Formula & Symmetry & Theory & Result \\
\hline
B3AsO6 & P31m & r2SCAN+rVV10 & energy of formation -2.01 eV/atom \\
MgV2B6 & P6/mmm & PBE & volume 8.2 Å³/atom \\